DFT results

TiNi2Al (P4/mmm) / LDA / ΔEf -0.55 eV atom⁻¹
FeCu4Ni4 (I4/mmm) / PBEsol / ΔEf 0.04 eV atom⁻¹
Y2Rh5P2 (P4/mmm) / LDA (remark: doubtful: it includes the strain energy of another functional's geometry) / ΔEf -1.01 eV atom⁻¹
Sn4SSe2Te (P4mm) / WC (remark: doubtful: it includes the strain energy of another functional's geometry) / ΔEf -0.38 eV atom⁻¹
In3Ga2P2Sb3 (C2) / r2SCAN / ΔEf -0.28 eV atom⁻¹
Zn3Hg2S4Te (Imm2) / HSE06 / ΔEf -0.58 eV atom⁻¹
TlGaF6 (R-3) / PBEsol / ΔEf -2.20 eV atom⁻¹
Sn2STe (P4/mmm) / LDA (remark: doubtful: it includes the strain energy of another functional's geometry) / ΔEf -0.31 eV atom⁻¹
Mg2In2O5 (P63/mmc) / LDA (remark: doubtful: it includes the strain energy of another functional's geometry) / ΔEf -2.27 eV atom⁻¹
CuSnBi (I4mm) / HSE06 (remark: doubtful: it includes the strain energy of another functional's geometry) / ΔEf 0.15 eV atom⁻¹
Co8Ge (I4/mmm) / r2SCAN / ΔEf -0.01 eV atom⁻¹
TaMoCo3Cu (R3m) / LDA (remark: doubtful) / ΔEf -0.06 eV atom⁻¹
H2Mn2O3 (P-3m1) / RPA@r²SCAN (remark: not the ground state; doubtful: it includes the strain energy of another functional's geometry) / ΔEf -1.57 eV atom⁻¹
CaPdGa (P21/c) / MS0 (remark: doubtful: it includes the strain energy of another functional's geometry) / ΔEf -0.77 eV atom⁻¹
CsNa2OCl (P4/mbm) / LDA / ΔEf -1.72 eV atom⁻¹
Sc2Sn2O7 (Fd-3m) / SevenNet-l3i5 (machine-learned potential) / ΔEf -2.39 eV atom⁻¹